Calculated properties

DFT-HSE06 gives Hf on Al's site next to a vacancy of Al in wurtzite AlN (P63mc) (charge 0, spin 1, about Cs symmetry, nucleus: N with 4 Al at 1.89 to 1.90 Å, 2.89 Å from the atom with the most spin, mean of 2 alike) a ¹⁴N A-tensor eigenvalue of smallest magnitude of 0.87 MHz, a principal component of A(¹⁴N) with the second-largest magnitude of 0.87 MHz, a ¹⁴N hyperfine A-tensor eigenvalue with the largest absolute value of 3.79 MHz and a core contribution to A_iso(¹⁴N) of -0.87 MHz.

DFT-HSE06 gives the O–H complex (O_{N}–H_{i}) in h-BN (at the measured lattice, charge +1, spin 1/2, about Cs symmetry, nucleus: N with 3 B at 1.44 to 1.46 Å, 2.16 Å from the atom with the most spin, mean of 2 alike) a ¹⁴N A-tensor eigenvalue of smallest magnitude of 4.46 MHz, a principal component of A(¹⁴N) with the second-largest magnitude of 4.95 MHz, a ¹⁴N hyperfine A-tensor eigenvalue with the largest absolute value of 27.9 MHz and a core contribution to A_iso(¹⁴N) of -7.53 MHz.